At the DFT (r2SCAN) level, Sb_C in 4H-carborundum (4H polytype, hexagonal (h) C site, charge +1) shows a Sb-Si bond length (3 nearest Si atoms) of 2.30 Å, a force constant k of the Sb–Si stretch (3 nearest Si atoms) of 18.2 eV/Å², a distance between Sb and its 4th closest Si neighbour of 2.32 Å and a k_stretch(Sb–Si) for the 4th nearest Si of 17.0 eV/Å².